Simulation summary

With DFT-r2SCAN, we obtain for a Hf vacancy (V_{Hf}) in baddeleyite-type hafnia (spin-polarized, total moment 1 μB at charge state -3 and 0 μB at charge state -4) (remark: one charge is never the lowest (negative U); such energies were too low in their lab check) a vertical emission energy if radiative (electron capture at charge -3) of 1.95 eV.